Simulation summary

Crystal  Case  Functional  Remark  Electron barrier (interface that the polarization points away from) [eV]  Electron barrier (interface that the polarization points toward) [eV]  Hole barrier (interface that the polarization points away from) [eV]  Hole barrier (interface that the polarization points toward) [eV]
shorted metal-ferroelectric-metal structure of Pca2_1 Hf0.5Zr0.5O2(001) with W(110) as top and bottom electrodes  8 cation planes thick, ordered alloy, bcc W strained to fit the film, abrupt single-domain model, polarization counted from cubic fluorite, with La in place of all the outermost cations and 1/2 O removed for each outermost cation at its top interface, polarized toward the top interface  HSE06 band edges on the r2SCAN+rVV10 line-up  this method missed its lab check  1.91  1.96  3.84  3.79
P4mm BaTiO3(001) ferroelectric capacitor with SrO-terminated SrRuO3(001) top and bottom electrodes in short circuit  17 cation planes thick, ending in TiO2, cubic perovskite SrRuO3 strained to fit the film, abrupt single-domain model, with Al in place of all the outermost cations at its top interface, polarized toward the top interface, reached by spontaneous reversal from the opposite polarity  PBEsol on r2SCAN+rVV10 geometries  the same calculation in HSE06 missed its lab check; sensitive to spin  1.03  0.98  0.79  0.85
shorted metal-ferroelectric-metal structure of Pca2_1 Hf0.5Zr0.5O2(001) with Mo(110) as top and bottom electrodes  8 cation planes thick, ordered alloy, bcc Mo strained to fit the film, abrupt single-domain model, polarization counted from cubic fluorite, with 1/2 O removed and 1/2 N added for each outermost cation at its top interface, polarized away from the top interface  r2SCAN+rVV10  the same calculation in HSE06 missed its lab check  1.51  1.43  3.10  3.18
shorted metal-ferroelectric-metal structure of Pca2_1 Hf0.5Zr0.5O2(111) with Ru(0001) as top and bottom electrodes  6 cation planes thick, ordered alloy, hcp Ru strained to fit the film, abrupt single-domain model, polarization counted from cubic fluorite, with 1/2 O added for each outermost cation at its top interface, polarized away from the top interface  HSE06 band edges on the r2SCAN+rVV10 line-up  this method missed its lab check  2.75  2.49  2.98  3.25